bare (100) face of TiN, MoCl5 adsorbed on a full inhibitor layer of benzoic acid (bound by PhCOOH → C7H5O2* + ½ H2; 5.6 per nm²), cell footprint 1.78 nm²; r²SCAN+rVV10 (remark: the adsorbed precursor is ionized, so this holds only at about one per cell); smallest separation between an Cl atom of the molecule and an H atom of an inhibitor 2.60 Å; Δz of the precursor's Mo from the undisturbed layer's top heavy atom, positive above it 3.3 Å; net Bader charge of the adsorbed molecule -0.84 e
clean (0001) surface of ruthenium, reaction C2F3O2* + H2O → CF3COOH + OH* at a full inhibitor layer of CF3COOH (bound by CF3COOH → C2O2F3* + ½ H2; 6.3 per nm²), cell footprint 1.57 nm², gas pressure set to 10 Pa; transition-state theory on r²SCAN+rVV10 (remark: this method missed its lab check on layers' densities and losses); Ea(from adsorbed state, 250 °C) in the Arrhenius rate law 1.19 eV; log₁₀ of the Arrhenius prefactor for the surface reaction starting from the adsorbed state, in s⁻¹, at 250 °C 13.0; log10 of the first-order rate constant for reaction of the adsorbed species, in s⁻¹, at 250 °C 1.6; log10 of the backward rate constant (s⁻¹) at 250 °C 11.6; log10 of the reaction probability per impingement at T = 250 °C -3.9
clean (111) surface of copper, reaction Ru(tmm)(CO)3 → Ru(tmm)(CO)2* + CO* (Ru(tmm)(CO)3 = tricarbonyl(trimethylenemethane)ruthenium) at a full inhibitor layer of butanoic acid (bound by nPrCOOH → C4H7O2* + ½ H2; 6.1 per nm²), cell footprint 1.48 nm²; r²SCAN+rVV10 (remark: a surface atom is drawn up, over an unknown barrier; an unconfirmed saddle; the inhibitors move aside, over an unknown barrier); transition-state Bader charge of the reacting Cu atom 0.57 e; transition-state Bader charge of the reacting Ru atom 0.72 e; transition-state Bader charge of the reacting C atom 0.90 e
amorphous SiO2 with 4.1 OH per nm², MoO2Cl2 adsorbed on a full inhibitor layer of benzoic acid (bound by PhCOOH + OH* → C7H5O2* + H2O; 3.4 per nm²), 1.45 nm² cell, gas at 10 Pa; transition-state theory on ωB97M-V//r²SCAN+rVV10 (remark: not checked against measurements; one patch of a glass that a learned potential made; the slab has a lower form; with estimated vibrations); log₁₀ of the equilibrium fractional surface coverage of the undissociated molecule at 400 °C, reactions excluded -9.4
amorphous HfO2 surface with an OH density of 6.7 nm⁻², reaction [C6H4FN]H* + Hf(NMe2)4 → [C6H4FN]Hf(NMe2)3* + HNMe2 (Hf(NMe2)4 = tetrakis(dimethylamido)hafnium) at a full inhibitor layer of FC6H4NH2 (bound by FC6H4NH2 + OH* → C6H5NF* + H2O; 3.3 per nm²), less one molecule per cell,, cell footprint 1.19 nm²; r²SCAN+rVV10 (remark: not checked against measurements; one patch of a glass that a learned potential made); apparent activation energy relative to the separated reactants -0.26 eV; activation energy from the adsorbed state 0.93 eV
bare W(110), reaction Mo(cht)(CO)3 → Mo(cht)(CO)2* + CO* (Mo(cht)(CO)3 = tricarbonyl(cycloheptatriene)molybdenum) at a full inhibitor layer of butylphosphonic acid (bound by BuPO3H2 → PC4H10O3* + ½ H2; 5.4 per nm²), 1.48 nm² cell; optB88-vdW//r²SCAN+rVV10 (remark: not checked against measurements; a structure isn't fully relaxed; from a constrained structure, not a true saddle); apparent activation energy relative to the separated reactants 8.01 eV; activation energy from the adsorbed state 8.82 eV; change in transition-state energy on inhibition, inhibited minus uninhibited, most favourable site on each surface 12.83 eV
native oxide of molybdenum, modeled as amorphous MoO3 with 4.1 OH per nm², bis(ethylcyclopentadienyl)ruthenium adsorbed on a full inhibitor layer of bis(dimethylamino)dimethylsilane (bound by SiMe2(NMe2)2 + H* → SiC4H12N* + C2H7N; 2.0 per nm²), less one molecule per cell,, cell footprint 1.46 nm², gas pressure set to 10 Pa; transition-state theory on HSE06-D3(BJ)//r²SCAN+rVV10 (remark: not checked against measurements; one patch of a glass that a learned potential made; the adsorbed precursor is ionized, so this holds only at about one per cell; with estimated vibrations); log₁₀ of the equilibrium fractional surface coverage of the undissociated molecule at 250 °C, reactions excluded -6.7
amorphous Al2O3 with 7.2 OH per nm², carrying the product of O-H* + MoCp2H2 → O-MoH2(C5H5)* + CpH, reaction MoH2(C5H5)* + H2 → MoH3* + CpH, cell footprint 1.11 nm²; rev-vdW-DF2//r²SCAN+rVV10 (remark: not checked against measurements; one patch of a glass that a learned potential made; the slab has a lower form); ΔEr for forming the adsorbed products from the non-interacting reactants 0.51 eV; energy of the separated products relative to the separated reactants 3.24 eV; reaction energy between isolated reactants and isolated products, surface annealed 2.98 eV; desorption energy of the gaseous by-product 2.73 eV
Si0.5Ge0.5(100)-(2×1) with the dangling bond of each dimer atom saturated by one Cl, reaction Cl* + PH2(tBu) → H* + PH(tBu)Cl (PH2(tBu) = (tert-butyl)phosphine), cell footprint 1.22 nm²; r²SCAN+rVV10 (remark: this method missed its lab check on barriers; a lower path may exist; one random arrangement of the alloy); apparent activation energy relative to the separated reactants 1.84 eV
(0001) facet of hexagonal La2O3 bearing 10.0 hydroxyl (OH) groups per square nanometer, reaction [C4H9S]* + MoCl5 → Cl* + [C4H9S]MoCl4 at a full inhibitor layer of butanethiol (bound by BuSH + OH* → C4H9S* + H2O; 5.8 per nm²), cell footprint 1.20 nm²; r²SCAN+rVV10 (remark: not checked against measurements; other bonds change too; the slab has a lower form; the surface has many forms, and lower ones may exist); ΔEr for forming the adsorbed products from the non-interacting reactants -1.67 eV; energy of the separated products relative to the separated reactants -0.93 eV
bare Mo(110), reaction MoF6 → MoF4* + F* + F* at a full inhibitor layer of 3-hexyne (bound by hexyne → C6H9* + ½ H2; 3.3 per nm²), 1.54 nm² cell, gas at 10 Pa; transition-state theory on optB88-vdW//r²SCAN+rVV10 (remark: not checked against measurements; from a constrained structure, not a true saddle; the adsorbed precursor is ionized, so this holds only at about one per cell; the inhibitors move aside, over an unknown barrier; the top is only an upper limit; the top may be a constrained point on the way into the layer; with estimated vibrations); log10 of the first-order rate constant for reaction of the adsorbed species, in s⁻¹, at 400 °C 2.8
amorphous Si3N4 bearing 4.3 fluorine atoms and 4.3 NH groups per square nanometer, reaction N-H* + Hf(MeCp)2Me(OMe) → N-Hf(MeCp)2Me* + MeOH (Hf(MeCp)2Me(OMe) = methoxo(methyl)bis(methylcyclopentadienyl)hafnium), cell footprint 1.16 nm²; rev-vdW-DF2//r²SCAN+rVV10 (remark: not checked against measurements; its edge-sharing tetrahedra may be unusually reactive; one patch of a glass that a learned potential made; the slab has a lower form); ΔEr for forming the adsorbed products from the non-interacting reactants -0.40 eV; energy of the separated products relative to the separated reactants 0.12 eV; desorption energy of the gaseous by-product 0.52 eV